First-principles data

r2SCAN shifted to the HSE06 gap predicts that NaCrSnS4 (Pm) has a refractive index at 589 nm normal to the ab plane of 2.42, a refractive index at 589 nm for light polarized along b of 2.82 and a refractive index n along [100] at λ = 589 nm of 2.86.
r2SCAN+U predicts that Ba2FeAs2O6 (C2/m) has a mh* (∥ b) of 5.5 m₀.